Formula	Space group	Method	Distance to the next valence band [eV]
Fr₂SeBr₄Cl₂	I4/mmm, No. 139	r2SCAN+rVV10	0.29
Mo₂PmCsO₈	P-3m1, No. 164	DFT (r2SCAN)	0.00
ZnBaF₄	I4₁/a, No. 88	DFT (r2SCAN)	0.00
BeAgF₃	C2/c, No. 15	DFT (r2SCAN)	0.00
RaNa₂Cl₄	Cmcm, No. 63	r2SCAN+rVV10	0.00
Sr₂BaF₆	I4/mmm, No. 139	DFT (r2SCAN)	0.00
C15H11F3N2O2Pd	Cc	r2SCAN+rVV10	0.00
Cu₂CaRb₂Cl₆	C2/m, No. 12	r2SCAN+rVV10	0.01
InSc₃S₆	R3, No. 146	DFT (r2SCAN)	0.01
Li3GaP2	Ibam	DFT (r2SCAN)	0.00
MoLaB₄	Pbam, No. 55	DFT (r2SCAN)	0.00
Ga₂RaSiS₆	P1, No. 1	DFT (r2SCAN)	0.13
C₅H₁₆CdCl₂O₉P₂	P-1, No. 2	r2SCAN+rVV10	0.02
Ta₂Ba₂O₇	Imma, No. 74	DFT (r2SCAN)	0.13
In₄ScLiS₈	R3m, No. 160	DFT (r2SCAN)	0.00
Hf₁₅CaO₃₁	P1, No. 1	DFT (r2SCAN)	0.01
InK₂CsBr₄	P2/m, No. 10	r2SCAN+rVV10	1.03
La5InTe8	I-4	r2SCAN+rVV10	0.74
wülfingite (ZnO₂H₂)	-	DFT (r2SCAN)	0.00
TiAgKBr₆	P-31c, No. 163	r2SCAN+rVV10	0.00
ThRa₂O₄	Pbam, No. 55	DFT (r2SCAN)	0.00
Al₃LiFr₂F₁₂	R-3m, No. 166	DFT (r2SCAN)	0.00
AgInSe₂O₈	R-3, No. 148	DFT (r2SCAN)	0.00
CaHCl3	P21/c	r2SCAN+rVV10	0.03
MgSnS₂O₈	C2/m, No. 12	DFT (r2SCAN)	0.73
ZrTlKS₃	P2₁/m, No. 11	r2SCAN+rVV10	0.19
Fe₂Si₃	Pbcn, No. 60	DFT (r2SCAN)	0.25
SnCs₂I₆ double perovskite	-	r2SCAN+rVV10	0.00
C₂₈H₄₆Li₂N₄	P-1, No. 2	r2SCAN+rVV10	2.69
CdBe₂BaH₈	P-3m1, No. 164	DFT (r2SCAN)	0.00
As2O2Cl6	P21/c	r2SCAN+rVV10	0.00
Ba3NbAs3O	Pnma	r2SCAN+rVV10	0.00